First-principles data

Calculations on Mo1 N2 Zr1 [No. 174] with HSE06 yield a density of states within about 0.4 eV of the Fermi level of 0.155 states/eV per atom. With rVV10, we obtain for S8 Ta1 V2 W1 [No. 25] a density of states within about 0.4 eV of the Fermi level of 0.469 states/eV per atom, a spin polarisation near the Fermi level of -9.65 %, a shear modulus (Hill average) of 28.06 GPa, a Young's modulus (Hill average) of 71.56 GPa, a largest spin moment on one atom of 1.048 μB and a Poisson's ratio (Hill average) of 0.275. With optB88-vdW, we obtain for O8 Ru3 Ti1 [No. 71] a density of states within about 0.4 eV of the Fermi level of 0.619 states/eV per atom. Calculations on In1 Pt5 [No. 10] with r2SCAN yield a density of states within about 0.4 eV of the Fermi level of 0.798 states/eV per atom. With LDA, we obtain for Mg1 Mn1 Pt2 [No. 65] a density of states within about 0.4 eV of the Fermi level of 0.442 states/eV per atom, a spin polarisation near the Fermi level of -7.31 % and a largest spin moment on one atom of 3.677 μB. Calculations on Au1 Hf6 Sn1 [No. 200] with N12 yield a density of states within about 0.4 eV of the Fermi level of 0.819 states/eV per atom. Calculations on Ga4 Hf1 Sc3 Ta4 [No. 107] with WC yield a density of states within about 0.4 eV of the Fermi level of 0.767 states/eV per atom. Calculations on Ge [No. 63] with PBEsol yield a density of states within about 0.4 eV of the Fermi level of 0.069 states/eV per atom and a highest zone-centre vibration of the computed cell of 288.1 cm⁻¹. With HSE06, we obtain for Hf1 Nb1 O7 Si2 [No. 5] a density of states within about 0.4 eV of the Fermi level of 0.241 states/eV per atom. With LDA, we obtain for Cu2NiSiSe4 [Fmm2] a density of states within about 0.4 eV of the Fermi level of 0.645 states/eV per atom and a largest spin moment on one atom of 0.000 μB.